Al3Ta5 in P-4m2 by DFT (r2SCAN) → calculated bandgap 0.0 eV
GaV2O4F in C2/m, temperature: 300 by hybrid DFT (HSE06) (remark: without scattering by spins, k-mesh untested) → phonon thermal conductivity in the direction of highest conductivity at 300 K from HSE06 Boltzmann transport calculations 32.69 W/m-K, directionally averaged lattice thermal conductivity κ_L of the isotopically pure crystal at 300 K from the HSE06 phonon BTE 17.08 W/m-K, phonon thermal conductivity along a at 300 K from the BTE with HSE06 force constants 9.41 W/m-K, bb component of the lattice thermal conductivity tensor at 300 K (BTE with HSE06 force constants) 32.69 W/m-K, HSE06 κ_ph(300 K) along the crystallographic c axis from the Peierls–Boltzmann equation 8.71 W/m-K